Crystal	Space group	Case	Method	Remark	top zone-centre optical mode [cm-1]
Ta2GaC MAX phase	-	-1.2% uniaxial strain parallel to [1-100]	MACE-MPA-0 (machine-learned potential)	without LO-TO splitting	561
trigonal CsKPdC2	P3m1, No. 156	-	DFT-PBEsol	without LO-TO splitting	1825
trigonal Hf3S5Te	P3m1, No. 156	-	rVV10	without LO-TO splitting	313
hexagonal Ni2Ge	P63/mmc, No. 194	under biaxial strain of -0.5% in the (11-20) plane	hybrid DFT (HSE06)	without LO-TO splitting	299
WRuCu2	Ama2	-	SevenNet-l3i5 (machine-learned potential)	without LO-TO splitting	249
tetragonal CaCdF4	I41/amd, No. 141	-	SevenNet-0 (machine-learned potential)	without LO-TO splitting	366
tetragonal In2SeCl4	I4/mmm, No. 139	-	DFT (LDA)	without LO-TO splitting	264
tetragonal Ca2RuZnO6	I4/m, No. 87	at the lattice parameters of Sr2RuZnO6	DFT-PBEsol	without LO-TO splitting	693
Ba4SeS2Te	Pmmm	+1.5% uniaxial strain along [001], other dimensions held	DFT-PBEsol	without LO-TO splitting	188
tetragonal LiKMoO4	I-4, No. 82	-	DFT (r2SCAN)	without LO-TO splitting	922
cubic NbRhCu4	F-43m, No. 216	at 9 GPa	DFT (r2SCAN)	without LO-TO splitting	417
hexagonal Ti6PtAl2	P-62m, No. 189	-	PET-OMAD-S (machine-learned potential)	without LO-TO splitting	362
monoclinic ZnTeO4	P2/c, No. 13	under biaxial strain of +3.6% in the (010) plane	hybrid DFT (HSE06)	without LO-TO splitting	774
trigonal SrMg2H6	P-31m, No. 162	under biaxial strain of -0.75% in the (11-20) plane	HISS	without LO-TO splitting	1384
tetragonal ZrV2N	P4/nmm, No. 129	-	DFT (r2SCAN)	without LO-TO splitting	518
hexagonal HfCuIn	P63mc, No. 186	-	PET-OMat-S (machine-learned potential)	without LO-TO splitting	207